Calculated properties

## orthorhombic Ca2Al2O5 (Ima2)
AK13 results
calculated largest eigenvalue gap in the neighborhood of the Fermi level: 5.814 eV
calculated HOMO-LUMO gap: 5.814 eV

## trigonal SrZn2P2 (P-3m1), (11-20)-oriented surface, 6.1 Å film
HSE06 results
EA: 2.8 eV

## monoclinic CsGaS3 (P21/c), indium substitutional on gallium (InGa), 1 in 8
HSE06 results
remark: doubtful: it includes the strain energy of another functional's geometry
ΔE_sub: 0.6 eV

## rhombohedral CdAlSbSe (R3m), (11-20)-oriented surface, 6.5 Å film
PBEsol results
specific surface energy: 0.5 J m⁻²

## monoclinic InGa2Al3Sb6 (Cm), mercury substitutional on gallium (HgGa) (site 2 of 2), 1 in 6
PBEsol results
remark: doubtful
ΔE_sub: 0.7 eV

## TiTa3V8 (P3m1), neutral V vacancy (site 1 of 4), 36-atom cell
HSE06 results
N(E) within ~0.4 eV of E_F: 0.924 states/eV per atom

## tetragonal CdHg3Se4 (I-42m), iodine substitutional on selenium (ISe), 1 in 16
LDA results
calculated HOMO-LUMO gap: 0.000 eV

## MgYPd4Sn2 (R-3m)
r2SCAN+D3(BJ)-ATM results
remark: doubtful: it includes the strain energy of another functional's geometry
ΔE_f: -0.8 eV per atom

## monoclinic NaHgSe (C2/m), (010)-oriented surface, 13.4 Å film
HSE12 results
remark: doubtful: it includes the strain energy of another functional's geometry
specific surface energy: 0.2 J m⁻²

## monoclinic Au8CuGe2 (C2/m), neutral interstitial nitrogen (N_i), 33-atom cell
WC results
N(E) within ~0.4 eV of E_F: 0.304 states/eV per atom

## orthorhombic BaMgO2 (Pnma), (010)-oriented surface, 6.9 Å film
HSE06 results
remark: doubtful: the cells may differ in a second way, such as a distortion that only some of them made, so their differences needn't come from the stated change
calculated minimum direct band gap: 3.296 eV

## hexagonal Hf3Ti2Pt3 (P63/mcm), neutral titanium-site vacancy (VTi), 32-atom cell, from the pure elements
r2SCAN results
formation energy E_f: 2.1 eV